Computed values

formula; symmetry; system; theory; remark; formation energy per atom [eV/atom]
Bi₂STeI₂; Pm, No. 6; atomically thin sheet, 1L; PET-OMat-S+D3(BJ) (machine-learned potential); -; -0.46
Au₂HgSiSTe₃; Cm, No. 8; -; PET-OMat-S (machine-learned potential); -; -0.10
RuFeCoGa; F-43m, No. 216; -; DFT (r2SCAN); -; -0.23
Sc₃Sb₂Te; C2/m, No. 12; -; hybrid DFT (HSE06); doubtful: it includes the strain energy of another functional's geometry; -1.22
MgAl₂SnO₆; R3, No. 146; -; MACE-MPA-0 (machine-learned potential); -; -2.66
Ta₃Mo₈; C2/m, No. 12; -; hybrid DFT (HSE06); doubtful: it includes the strain energy of another functional's geometry; -0.16
WMoCr; P3m1; -; PET-OMat-S (machine-learned potential); -; 0.05
Tl₃WO₃F₃; R3, No. 146; -; DFT (r2SCAN); -; -2.09
BaMgGe; P2₁3, No. 198; -; DFT (PBEsol); -; -0.48
In₆PSb₅; C2/m, No. 12; -; MACE-MPA-0 (machine-learned potential); -; 0.01
Ti3Zr2C2N3; C2/m; -; MACE-MPA-0 (machine-learned potential); -; -1.40
Ni₂AgIn₂; P3m1, No. 156; -; DFT (PBEsol); -; -0.08
Au₃In₃Sb; R-3, No. 148; -; hybrid DFT (HSE06); doubtful: it includes the strain energy of another functional's geometry; -0.09
V₅Mo; Cmmm, No. 65; -; PET-MAD-S 1.6 (machine-learned potential); -; -0.07
CuAlSTe; Ama2, No. 40; -; PET-MAD-S 1.6 (machine-learned potential); -; -0.61
MgPb₃S₄; R-3m, No. 166; -; DFT (PBEsol); -; -0.74
MnBeTe₂; Cm, No. 8; -; DFT (PBEsol); not the ground state; -0.08
ordered Mg₀.₂₅Cd₀.₅Zn₀.₂₅Te₀.₅S₀.₅; Cmm2, No. 35; -; PET-OMAD-S (machine-learned potential); -; -0.64
Al₆PAs₅; R3, No. 146; -; PET-OMAD-S+D3(BJ) (machine-learned potential); -; -0.38
ordered In₀.₅Al₀.₅P₀.₇₅Sb₀.₁₂₅As₀.₁₂₅; Cm, No. 8; -; DFT (r2SCAN); -; -0.44
barium diselenite; C2/c, No. 15; atomically thin sheet, 1L; rVV10; -; -1.49
Fe9Al2In10; C2; -; PET-OMat-S (machine-learned potential); -; 0.07
Li2AgAsSeS3; Cm; -; DFT (PBEsol); -; -0.55
ScMoO2; R-3m; -; rMS-RPBEl; doubtful: it includes the strain energy of another functional's geometry; -1.90
Hf₃TaPt₄Si₄; Pm, No. 6; -; r²SCAN+SOC; -; -1.04
RbNa₂AsCl₆; R-3, No. 148; -; AM05; doubtful: it includes the strain energy of another functional's geometry; -1.36
Mn₂Rh₃Sb; P-3m1, No. 164; -; DFT (PBEsol); -; -0.23
Ta₃Ir₂PdGaIn₂; Amm2, No. 38; -; PET-OMAD-S (machine-learned potential); -; -0.36
Ba3AlO; Pm-3m; -; DFT (PBEsol); -; -1.11
AgTeF₆; Fm-3m, No. 225; -; DFT (PBEsol); -; -1.75
Ni₁₂AlAgCu₂; P-1, No. 2; -; N12; doubtful: it includes the strain energy of another functional's geometry; -0.04
LuScTaNbO₈; P2, No. 3; -; DFT (PBEsol); -; -3.25